Simulation summary

compound	theory	remark	barrier height from the adsorbed reactant to the transition state [eV]
ring-opening reaction of cyclo[C(CH3)(O)CHCHCHCHCH]* to adsorbed CH3C(O)CHCHCHCHCH over Mo(110)	r²SCAN+rVV10//rev-vdW-DF2	the same calculation in rev-vdW-DF2 missed its lab check	0.45